{"compound": "amorphous InGaO_x (In/Ga = 3/1)", "system": "In atom (bonded to 5 O; 2.76 Å from the defect) at interstitial H (charge -1; as H on metal; nearest metals In at 1.8 Å, In at 2.1 Å, In at 2.8 Å, In at 2.9 Å and In at 3.5 Å)", "method": "LAK on r²SCAN geometries", "remark": "such values missed their lab check, which had only other elements; a learned potential made the glass; usually not the lowest form at this charge", "quadrupole coupling C_Q of ¹¹⁵In [MHz]": -218}
{"compound": "amorphous InZnO_x (In/Zn = 2/1)", "system": "In atom (bonded to 6 O; 3.94 Å from the defect) at interstitial H (charge +1; as a hydroxyl; nearest metals Zn at 2.4 Å, Zn at 2.5 Å, In at 2.6 Å, Zn at 2.6 Å and Zn at 3.0 Å)", "method": "LAK on r²SCAN geometries", "remark": "such values missed their lab check, which had only other elements; a learned potential made the glass", "quadrupole coupling C_Q of ¹¹⁵In [MHz]": -230}
{"compound": "amorphous 4:1:1 indium-gallium-zinc oxide", "system": "In atom (bonded to 5 O; to 6 O without the defect; 2.52 Å from the defect) at an O vacancy holding one H (charge +1; as H on metal; the missing O was bonded to 2 In, 1 Ga and 1 Zn; nearest metals Ga at 1.6 Å, Zn at 2.1 Å, In at 2.4 Å, In at 2.5 Å and Ga at 3.2 Å)", "method": "HSE06 on r²SCAN geometries", "remark": "such values missed their lab check, which had only other elements; a learned potential made the glass", "quadrupole coupling C_Q of ¹¹⁵In [MHz]": -142}
{"compound": "amorphous InZnO_x (In/Zn = 5/1)", "system": "In atom (neighbours O at 2.11, 2.16, 2.19 and 2.24 Å; H at 1.78 Å; nearest metal In at 3.17 Å; 1.78 Å from the defect) at an O vacancy holding two H (charge +2; as one H on metal and a hydroxyl; the missing O was bonded to 3 In; nearest metals In at 2.0 Å, In at 2.3 Å, In at 2.7 Å, Zn at 2.8 Å and In at 3.5 Å)", "method": "DFT (r2SCAN)", "remark": "such values missed their lab check, which had only other elements; a learned potential made the glass", "quadrupole coupling C_Q of ¹¹⁵In [MHz]": -279, "field-gradient asymmetry η": 0.42}
{"compound": "amorphous InGaO_x (In/Ga = 2/1)", "system": "In atom (bonded to 5 O at 2.08 to 2.40 Å), defect-free, melt-quenched sample 6", "method": "LAK on r²SCAN geometries", "remark": "such values missed their lab check, which had only other elements; a learned potential made the glass", "quadrupole coupling C_Q of ¹¹⁵In [MHz]": -101}
{"compound": "amorphous 3:2:1 indium-gallium-zinc oxide", "system": "In atom (bonded to 5 O; to 6 O without the defect; 2.81 Å from the defect) at an O vacancy holding two H (charge 0; as two H on metals; the missing O was bonded to 2 In, 1 Ga and 1 Zn; nearest metals Zn at 1.7 Å, Ga at 2.0 Å, In at 2.8 Å, In at 2.8 Å and In at 3.2 Å)", "method": "LAK on r²SCAN geometries", "remark": "such values missed their lab check, which had only other elements; a learned potential made the glass; includes a lasting rearrangement of the glass", "quadrupole coupling C_Q of ¹¹⁵In [MHz]": 256}